| compound | symmetry | case | functional | near-Fermi-level density of states (DOS, window half-width ≈ 0.2 eV) [states/eV per atom] | spin polarization near the Fermi level [%] | largest atomic spin magnetic moment [μ_B] |
|---|---|---|---|---|---|---|
| (100)-oriented Fe3Pt surface | I4/mmm | film thickness 9.1 Å | r2SCAN | 0.808 | -58.67 | 3.321 |